Calculated properties

cubic BN (F-43m) was studied in PET-OMAD-S (machine-learned potential) (remark: doubtful: it includes the strain energy of another functional's geometry), where its energy per atom referenced to the P63/mmc structure equals -37.72 meV per atom.